Calculated properties

| Formula | Symmetry | Case | Method | Remark | Result |
|---|---|---|---|---|---|
| thermal ALD of Pt on Pt(111) from Pt(acac)2, then chd | - | doses: 10 Pa for 2 s then 100 Pa for 10 s, with 5 s purges, acac: acetylacetonate, chd: 1,3-cyclohexadiene | a mean-field microkinetic model on optB88-vdW//rev-vdW-DF2 (worse than guessing on published processes) | this model missed its lab check; the model has no sink for the precursor's carbon, so any that stays limits growth; self-limited growth, with solid C favoured | net growth per cycle (GPC) of Pt at 100 °C 0.34 atoms/nm²; net growth per cycle (GPC) of Pt at 300 °C 0.23 atoms/nm² |
| hydroxylated monoclinic HfO₂(001) with 7.6 bridging OH per nm² | - | ordered monolayer of the aminosilane C8H21NSi (O-H* + R-SiMe2(NMe2) → O-SiMe2R* + HNMe2, R = butyl), coverage 2.53 molecules nm⁻², 2 per surface cell | rev-vdW-DF2 | this kind of calculation missed its lab check; such changes were mostly too negative | WF shift vs. uncoated substrate (flat-band vacuum-level step) -0.31 eV |
| C-type Y₂O₃ | - | N_O-N_O complex, charge +2, spin 1, about C2 symmetry, nucleus: Y with 4 O at 2.18 to 2.21 Å and 2 N at 2.36 Å, 2.36 Å from the atom with the most spin | r2SCAN on HSE06 geometries | - | Voronoi spin population of the atom 0.068 electrons |
| gaseous GaCl(NMe3) | - | name: chloro(trimethylamine)gallium | binary-encounter-Bethe (BEB) theory on G0W0 levels//ωB97X-D3(BJ) | not checked against measurements | total electron-impact ionization cross section at 70 eV 18.7 Å²; total electron-impact ionization cross section at 100 eV 18.0 Å²; total electron-impact ionization cross section at 200 eV 14.3 Å²; total electron-impact ionization cross section at 500 eV 8.54 Å²; total electron-impact ionization cross section at 1000 eV 5.26 Å² |
| WSi2 | I4/mmm | free-standing 1.14 nm thick (110) film, 5 atomic layers, with 5.6 F atoms/nm² adsorbed in an ordered layer on the top face, 300 K, current along [1-1-1] | PBEsol on rescaled r2SCAN geometries | not checked against measurements; functionals differ widely on its moments | ballistic conductance divided by width (Gb/W) 7.23 G₀/nm; ballistic electrical conductance divided by cross-section area 0.494 ×10¹⁵ S/m²; ballistic conductance per unit area relative to bulk 2.94; bulk-normalized conductivity (CRTA, same τ as bulk) 1.40; ballistic conductance normalized to the clean-film value in the same crystallographic direction 1.10 |
| nitrogen substituting for oxygen near the interface of amorphous Al₂O₃ on amorphous In₃GaZn₂O₈ | - | 0.1 Å into the amorphous In3GaZn2O8 from interface 1, at a site bonded to 1 Al + 1 Ga + 1 In, Fermi level at the VBM of amorphous In3GaZn2O8, against N2 molecules and O2 molecules | HSE | one site in one model; not checked against measurements | E_f (q = 0) 4.83 eV; E_f (q = -1) 6.45 eV |
| amorphous In-Zn oxide (In:Zn = 1:1) | - | O atom (of those within 4 Å) whose 1s level changes most at interstitial H (charge -1) | r2SCAN ΔSCF | not checked against measurements; a learned potential made the glass; some sites may ionize in a larger cell; some sites aren't minima in HSE06; some sites include a lasting rearrangement of the glass; most sites probably have a lower form | dispersion (1 s.d.) of oxygen 1s core-level shifts among 29 sites 0.34 eV |
| the gas-phase protolysis TaI5 + HN(CH3)2 → Ta(N(CH3)2)I4 + HI | - | - | ωB97M-V//ωB97X-D3(BJ) | - | κ_Eckart (highest TS, 100 °C) 1.4; κ_Eckart (highest TS, 200 °C) 1.2; κ_Eckart (highest TS, 300 °C) 1.2; κ_Eckart (highest TS, 400 °C) 1.1 |
| gaseous In(OSiH3) | - | name: (siloxo)indium | binary-encounter-Bethe (BEB) theory on G0W0 levels//ωB97X-D3(BJ) | not checked against measurements | total electron-impact ionization cross section at 70 eV 10.6 Å²; total electron-impact ionization cross section at 100 eV 10.3 Å²; total electron-impact ionization cross section at 200 eV 8.33 Å²; total electron-impact ionization cross section at 500 eV 5.04 Å²; total electron-impact ionization cross section at 1000 eV 3.10 Å² |
| α-cristobalite SiO₂(101) surface with 4.9 single silanol groups per nm² | - | O atom (bonded to C and Ta; accepting an H bond from O; one of 5 alike) of intact adsorbed Ta(OMe)5, coverage 0.61 × 10¹⁴ cm⁻² | PBEsol ΔSCF on r2SCAN+rVV10 geometries | its lab check passed, but had no case like this | EB(O 1s) (adsorbate-free surface E_vac = 0, calibrated to one experimental line) 536.88 eV; O 1s chemical shift referenced to the substrate's own O 1s line -1.06 eV |
| the reaction H2* → 2 H* on Ru(0001) precovered with 9.8 NH per nm² | - | 1.02 nm² cell | harmonic transition-state theory on optB88-vdW//rev-vdW-DF2 | the same calculation in rev-vdW-DF2 missed its lab check on clean surfaces' barriers; the layer rearranges into a higher form than its reference, and a lower one may exist; getting through the layer probably has a higher barrier | log10 of the forward rate constant in s⁻¹ at 200 °C 8.9; log10 of the forward rate constant in s⁻¹ at 300 °C 9.3; log10 of the forward rate constant in s⁻¹ at 400 °C 9.5; log10 of the backward rate constant in site⁻¹ s⁻¹ at 300 °C and unit coverages 10.4; log10 of the reactive sticking probability at 300 °C, assuming no blocking by the layer -3.1 |
| reaction of the F⁻ anion with Ga(NH₂)₂(NH₃)–NHGa(NH₂)₂(NH₃) (model compound for GaN) that cleaves the Ga–N linkage in water | - | with 3 extra explicit water molecules and 1 M etchant, route where the new group first attaches to the metal | ωB97M-V/SMD//B3LYP-D4 | this method missed its lab check; the metal has fewer neighbors than in many solids, so may react far more easily than its film; the metal may hold too few waters; ωB97M-V's barriers on metals are below measured ones; forms with a further bridge, which can be much lower, were left out | gas-phase electronic term ΔE‡_gas of the Gibbs energy of activation at 25 °C 67.3 kJ/mol; continuum solvation correction ΔΔG_solv to the free-energy barrier at 25 °C -12.9 kJ/mol; ΔZPE‡ at 25 °C -3.8 kJ/mol; thermal correction to ΔH‡ at 25 °C (ZPE not included) 0.2 kJ/mol; contribution of the entropy of activation to ΔG‡ at 25 °C (−TΔS‡) 0.5 kJ/mol |
| rock-salt MgO | - | N_O-N_O complex, charge -1, spin 1/2, about D2h symmetry, nucleus: Mg with 1 N at 2.09 Å and 5 O at 2.12 to 2.14 Å, 2.09 Å from the atom with the most spin, mean of 4 alike | PBEsol on HSE06 geometries | - | magnesium-25 quadrupole coupling constant eQV_zz/h -7.04 MHz; Voronoi spin population of the atom -0.001 electrons |
| β-Si3N4(0001) with 6.0 NH2 and 6.0 NH per nm² | - | band of the C-C stretch of CH bonded to two C (mixed with the bend of CH bonded to two C; the highest in wavenumber of 3 such; 2 modes per cell) at the reacting site after the step N-H* + SiPh(OMe)3 → N-SiPh(OMe)2* + MeOH, 1.5 nm² cell | GGA-PBEsol | the product may have lower forms | average length of the stretching bonds 1.397 Å |
| zinc-blende InP | F4̄3m | O_P-O_P complex, charge +2, C2v symmetry, local vibrational mode: the 5th highest of 6, shared by the defect's O and O, in a phonon gap | r²SCAN | its lab check passed, but had no case like this; the structure may be metastable in r2SCAN | harmonic wavenumber shift Δν̃ of the doubly ¹⁸O-labeled defect relative to the ¹⁶O/¹⁶O defect -11.1 cm^-1 |
| Mg diffusion along the Σ17 (410)[001] symmetric tilt grain boundary in fcc Cu | - | - | r²SCAN | this method missed its lab check | total activation energy for diffusion along [14̄0] 2.23 eV |
| gaseous Ge(NMe2)2 | - | name: bis(dimethylamido)germanium | G0W0@ωB97X-D3(BJ)//ωB97X-D3(BJ) | not checked against measurements | binding energy of the occupied level numbered 13 from the HOMO, degenerate sets counted once 20.6 eV; binding energy of the occupied level numbered 14 from the HOMO, degenerate sets counted once 22.8 eV; binding energy of the occupied level numbered 15 from the HOMO, degenerate sets counted once 27.3 eV |
| a-InGaZnO₄ (6.9 OH/nm²) | - | band of the O-H stretch of hydrogen-bonded OH bonded to Ga (one mode per cell) at the reacting site after the step O-H* + O-AlMe2* → (O)2AlMe* + CH4 (earlier: AlMe3 monomer binds at O-H and loses Me as CH4), 1.2 nm² per periodic cell | r2SCAN+rVV10 | such values missed their lab check in r2SCAN+rVV10; one small patch, and a learned potential made the glass; noisy force constants; the product may have lower forms | harmonic frequency ω 3669 cm^-1; harmonic frequency with H replaced by D 2672 cm^-1 |
| amorphous ternary oxide containing indium and gallium in a mole ratio of 1 to 2 | - | O atom (bonded to 3 Ga at 1.86 to 1.95 Å), defect-free quenched configuration #4 | r2SCAN with semicore states | such values missed their lab check; a learned potential made the glass | C_Q (e²qQ/h) of ¹⁷O 3.90 MHz |
| reaction Al(CH3CH(CH2)CH3)3Br* + ZrBr3* → Al(CH3CH(CH2)CH3)2Br* + Zr(CH3CH(CH2)CH3)Br3* on Al-terminated D023-ZrAl3(110) | - | - | harmonic transition-state theory on r2SCAN+rVV10//rev-vdW-DF2 | the same calculation in rev-vdW-DF2 missed its lab check on barriers | log10 of the forward reaction rate per site in s⁻¹ at unit coverages and 200 °C 4.8; log10 of the forward reaction rate per site in s⁻¹ at unit coverages and 300 °C 6.1; log10 of the forward reaction rate per site in s⁻¹ at unit coverages and 400 °C 7.0; log10 of the backward rate constant in site⁻¹ s⁻¹ at 300 °C and unit coverages -2.3 |
| aqueous oxidation of the Ge-Ge bond of Ge(OGeH3)3-GeH3 (a cluster model of germanium under its native oxide) by H2O2 | - | with 3 extra water molecules treated explicitly, 1 mol L⁻¹ etchant, oxidation via a multistep mechanism | ωB97M-V/C-PCM//B3LYP-D4 | this method missed its lab check; ωB97M-V's barriers for Ge and SiGe are far above those from measured etch rates | largest free energy barrier at 25 °C measured from the reactants or any preceding minimum 120.9 kJ/mol; log10 of the per-bond transition state theory rate in s⁻¹ at 25 °C in 1 M etchant -8.4 |
| W on the Al site at the coincidence interface between RuAl(110) and Ti-terminated TiN(111) | - | solute coverage 1 atom per 1.64 nm², 13:21 coincidence cell, 11.3° rotation, TiN strained 1.7% and -1.2% | RPBE | the same calculation in r2SCAN missed its lab check; an idealized interface, with no sites tried inside the TiN; the conductor would break within itself first | ΔW_sep per solute atom (Rice-Wang), solute on the RuAl fracture surface, negative for embrittlement -0.20 eV |
| amorphous phase of In-Ga-Zn-O with 5:1:6 cation stoichiometry | - | In atom (bonded to 6 O; 3.24 Å from the defect) at interstitial H (charge -1; as a hydroxyl; nearest metals Zn at 2.3 Å, In at 2.5 Å, Ga at 2.8 Å, In at 3.0 Å and Zn at 3.2 Å) | LAK on r2SCAN geometries | such values missed their lab check, which had only other elements; a learned potential made the glass; it may ionize in a larger cell; metals trap two of the electrons, and in HSE06 such forms are almost never as stable as charge +1; includes a lasting rearrangement of the glass; the sign means little, as η is near 1 | ¹¹⁵In NMR quadrupolar coupling parameter C_Q -113 MHz |
| interstitial C defect in the near-interface region of an Al₂O₃/4H-SiC(0001) stack | - | 0.6 Å deep in amorphous Al₂O₃, counted from interface 2 (C face (0001̄) of 4H-SiC), coordinated by 1 C and 1 O at charge +2, by 1 Al, 1 C and 1 O at charge -4 | TASK | one site in one model; includes a wider rearrangement of the stack; not converged with the cell's size; the same calculation in HSE06 missed its lab check | (0/-4) charge transition level above the VBM of 4H-SiC 1.48 eV |
| Mo(110) with half a monolayer of O adsorbed at three-fold hollows in a (2×1) pattern | - | O atom (in C3H7O; bonded to C, and to 3 Mo of the surface) of reacted Ti(OiPr)4 (split into C9H21O3Ti (on Mo and O) and C3H7O (on Mo)), coverage 0.55 × 10¹⁴ cm⁻² | r2SCAN ΔSCF on r2SCAN+rVV10 geometries | not checked against measurements; other products may be lower | core-level O 1s binding-energy shift (relative to O bonded to C and Ti in gaseous Ti(OiPr)4, after adding the adsorbate-free surface's work function) 0.56 eV; initial-state part of the O 1s shift (relative to O bonded to C and Ti in gaseous Ti(OiPr)4, after adding the adsorbate-free surface's work function) 3.00 eV; final-state (screening) part of the O 1s shift (relative to O bonded to C and Ti in gaseous Ti(OiPr)4, after adding the adsorbate-free surface's work function) -2.44 eV |
| cubic BAs | - | substitutional Cu on the B site, most stable geometry for each charge state | HSE | not checked against measurements | transition level ε(−1/−2) measured from the VBM 1.00 eV; pressure coefficient of the (-1/-2) transition level relative to the valence band maximum 1 meV/GPa; shift per unit pressure of the (-1/-2) trap depth measured from the conduction band edge, EC − ET -7 meV/GPa |
| Hf/Pd(111) (single adatom, B step, triangular microfacet) | - | - | transition-state theory on PBEsol | the same calculation in r2SCAN+rVV10 missed its lab check on barriers; the adatom is metastable, as it's lower once it enters or rearranges the surface; a lower route may have been missed; the program warned about an electronic state | periphery-diffusion hopping rate per path along the foot of the step at 25 °C 31000 s⁻¹; periphery-diffusion hopping rate per path along the foot of the step at 100 °C 1.1e+06 s⁻¹; periphery-diffusion hopping rate per path along the foot of the step at 250 °C 6.5e+07 s⁻¹; periphery-diffusion hopping rate per path along the foot of the step at 400 °C 6.2e+08 s⁻¹ |
| hexagonal GaN | - | V_N-Cd_Ga complex, charge +1, spin 1/2, about Cs symmetry, nucleus: Ga with 4 N at 1.93 to 1.99 Å, 6.23 Å from the atom with the most spin, mean of 2 alike | PBEsol on HSE06 geometries | this charge is never the stable one; rough, as it's sensitive to the k-mesh; the isotropic part lacks core polarization | gallium-69 contact hyperfine constant 29.4 MHz; dipolar hyperfine coupling T(⁶⁹Ga) (A∥ = A_iso + 2T) 1.49 MHz |
| adsorbate-free AlN(101̄0) | - | ordered monolayer of the sulfonic acid C4H10O3S (R-SO3H → RSO3* + H*, R = butyl, H* on a surface anion), coverage 2.59 molecules nm⁻², 2 per surface cell | r2SCAN+rVV10 on rev-vdW-DF2 geometries | not checked against measurements | average reaction energy per adsorbate (uncoated surface and gas as reference, negative = favourable) -5.53 eV |
| gas-phase reaction CH3CH2N(CH3)CH3 → HN(CH3)2 + C2H4 | - | - | RPBE//PBE0-D3(BJ) | not checked against measurements | enthalpy of reaction at 298 K 55.0 kJ/mol |
| reaction Al(CH3)(Cp)* → Al(CH3)* + (Cp)* on Al-terminated Ni2Al3(10-11) | - | - | r2SCAN+rVV10//rev-vdW-DF2 | the same calculation in rev-vdW-DF2 missed its lab check | ETS − EIS, with the adsorbed reactant as initial state 0.35 eV |
| amorphous In-Ga oxide (In:Ga = 1:1) | - | O atom (bonded to 2 In and 2 Ga; 2.84 Å from the defect) at an O vacancy with one H 3.4 Å away (charge -1; as H on metal; the missing O was bonded to 3 In and 1 Ga; the metals nearest to the vacant site are In at 1.5 Å, In at 2.0 Å, Ga at 2.2 Å, In at 3.3 Å and Ga at 3.6 Å) | LAK on r2SCAN geometries | such values missed their lab check; a learned potential made the glass; metals trap two of the electrons, and in HSE06 such forms are almost never as stable as charge +1 | C_Q (e²qQ/h) of ¹⁷O -2.21 MHz |